Simulation summary

A tungsten-for-hafnium substitution in GaHf$_2$Sb$_3$ (space group P$\bar{4}$m2, #115) (x_W = 12.5%) was studied in r²SCAN, where its a-axis length equals 3.893 Å, its lattice parameter c equals 8.585 Å, its avg. dopant–NN distance (9 neighbors) equals 2.909 Å and its lattice volume change on a per-atom basis equals -1.699 %. Ga2TeSe (space group R3m) was studied in PBE+D3(BJ), where its a-axis length equals 3.938 Å, its lattice parameter c equals 24.18 Å, its crystallographic density D$_x$ equals 5.306 g/cm3, its mean distance to the closest neighbouring atom equals 2.517 Å and its avg. interlayer spacing equals 8.061 Å. A tantalum-for-zirconium substitution in ordered Hf$_{0.75}$Zr$_{0.25}$N (space group Pm$\bar{3}$m, #221) (substitution level 1/4) was studied in PBE, where its a-axis length equals 4.538 Å, its avg. dopant–NN distance (6 neighbors) equals 2.242 Å and its lattice volume change on a per-atom basis equals -0.789 %. the VTiO$_4$(100) surface (space group Cmmm, #65) (12.9 Å thick) was studied in PBEsol, where its density of electronic states g(E) within roughly 0.2 eV on either side of the Fermi level equals 0.294 states/eV per atom, its spin polarisation near the Fermi level equals 95.34 % and its maximum site-projected spin moment equals 0.687 Bohr magnetons. Within PBEsol, TaSnS4 (space group P2/m) (remark: doubtful: it includes the strain energy of another functional's geometry) is found to have a formation energy per atom of -0.72 eV atom⁻¹. Within PBE, the (001) surface of marcasite FeTe2 (space group Pnnm) (7.8 Å film) (remark: doubtful) is found to have a density of electronic states g(E) within roughly 0.2 eV on either side of the Fermi level of 0.938 states/eV per atom. Within PBE, the ordered NiGe$_{0.5}$Si$_{0.5}$(010) surface (space group Pmc2$_1$, #26) (5.7 Å thick) is found to have a mean distance to the closest neighbouring atom of 2.282 Å, a geometric slab thickness excluding atomic radii of 4.184 Å and a shortest nearest-neighbor distance of 2.239 Å. A neutral molybdenum-on-tellurium antisite (next to 3 W) in MoWSe$_3$Te (space group P3m1, #156) (36-atom supercell, referenced to the pure elements) was studied in SCAN (remark: doubtful: it includes the strain energy of another functional's geometry), where its defect formation enthalpy ΔH$_f$ equals 3.60 eV.